Calculated properties

1. AlIrF6 (R-3): r²SCAN hydrostatic pressure coefficient of the energy gap 56.4 meV/GPa, calculated ∂E$_g$/∂(ln V) -2.86 eV, calculated volume deformation potential of the minimum direct band gap -2.88 eV, bulk modulus B 50.7 GPa
2. clausthalite (lead selenide): r2SCAN+rVV10 hydrostatic pressure coefficient of the energy gap -63.0 meV/GPa, calculated ∂E$_g$/∂(ln V) 3.41 eV, calculated volume deformation potential of the minimum direct band gap 3.41 eV, bulk modulus B 54.2 GPa; vs observed: pressure slope of the gap -91 meV/GPa (295 K, direct gap, optical absorption edge), bulk modulus 48.5 GPa
3. Sr2Fe(CN)2 (Ibam): r²SCAN hydrostatic pressure coefficient of the energy gap 0.5 meV/GPa, calculated ∂E$_g$/∂(ln V) -0.05 eV, calculated volume deformation potential of the minimum direct band gap -0.64 eV, bulk modulus B 98.7 GPa
4. C$_{12}$H$_{12}$N$_2$Te$_2$ (P$\bar{1}$): r2SCAN+rVV10 hydrostatic pressure coefficient of the energy gap -143 meV/GPa, calculated ∂E$_g$/∂(ln V) 1.52 eV, calculated volume deformation potential of the minimum direct band gap 1.37 eV, bulk modulus B 10.6 GPa
5. SnGaON (Pca2$_1$): r2SCAN+rVV10 hydrostatic pressure coefficient of the energy gap -211 meV/GPa, calculated ∂E$_g$/∂(ln V) 7.71 eV, calculated volume deformation potential of the minimum direct band gap 7.71 eV, bulk modulus B 36.5 GPa
6. FeMg$_2$Na$_2$H$_8$ (Pbam): r²SCAN hydrostatic pressure coefficient of the energy gap 35.9 meV/GPa, calculated ∂E$_g$/∂(ln V) -1.57 eV, bulk modulus B 43.9 GPa
7. SnCuNd$_3$S$_7$ (P6$_3$): r²SCAN (remark: 4f levels left out) hydrostatic pressure coefficient of the energy gap 66.7 meV/GPa, calculated ∂E$_g$/∂(ln V) -3.53 eV, calculated volume deformation potential of the minimum direct band gap -3.54 eV, bulk modulus B 52.9 GPa
8. ThInLiBr$_6$ (P$\bar{3}$1c): r2SCAN+rVV10 hydrostatic pressure coefficient of the energy gap -315 meV/GPa, calculated ∂E$_g$/∂(ln V) 4.81 eV, calculated volume deformation potential of the minimum direct band gap 4.81 eV, bulk modulus B 15.2 GPa